First-principles data

(0001) surface of β-Si3N4 with NH2 and NH coverages of 6.0 and 6.0 nm⁻², Al atom (bonded to H and 2 C, and to N of the surface) of intact adsorbed AlHMe2, coverage 0.67 per nm²; r²SCAN+rVV10; bond distance R(Al–H): 1.63 Å; bond distance R(Al–C): 1.98 Å; Al–N bond length to the surface: 2.01 Å; z coordinate relative to the highest non-hydrogen atom of the slab without adsorbate: 1.8 Å
bare (10-10) face of AlN, surface Al atom (bonded to H and 3 N; 0.1 Å above the adsorbate-free surface's top heavy atom) beside reacted H2 (split into H (on N) and H (on Al)), coverage 1.08 per nm²; r²SCAN+rVV10 (remark: other products may be lower); bond distance R(Al–H): 1.62 Å; shortest Al-N bond distance: 1.83 Å; longest Al–N bond length: 1.95 Å
clean Si(100)-p(2×2) surface with asymmetric dimers, Al atom (bonded to H and 2 C, and to 3 Si of the surface) of intact adsorbed AlHMe2, coverage 0.85 per nm²; r²SCAN+rVV10 (remark: at best metastable, as a reacted form is lower); bond distance R(Al–H): 1.82 Å; shortest Al-C bond distance: 1.93 Å; longest Al–C bond length: 2.18 Å; shortest adsorbate–surface Al–Si distance: 2.42 Å; d_max(Al–Si) to the surface: 2.68 Å; z coordinate relative to the highest non-hydrogen atom of the slab without adsorbate: 0.6 Å
Ru(0001), with a quarter layer of O in hcp hollows (2×2), Al atom (bonded to 2 H and N, and to O of the surface) of intact adsorbed AlH3(NMe3), coverage 0.99 per nm²; r²SCAN+rVV10 (remark: at best metastable, as a reacted form is lower); bond distance R(Al–H): 1.60 Å; bond distance R(Al–N): 2.14 Å; Al–O bond length to the surface: 1.99 Å; z coordinate relative to the highest non-hydrogen atom of the slab without adsorbate: 1.5 Å